Calculated properties

an O vacancy with added H near the interface of amorphous ZrO2 on amorphous Al2O3, 0.1 Å into the amorphous Al2O3 from interface 1 by hybrid DFT (HSE06) (remark: one site in one model; shallow levels aren't counted; the passivant doesn't stay bonded at the defect; the defect moves or rebonds away from this site; includes a wider rearrangement of the stack) -> stable charge state at the a-ZrO2 VBM 3 e, q at E_F = E_CBM of amorphous ZrO2 -1 e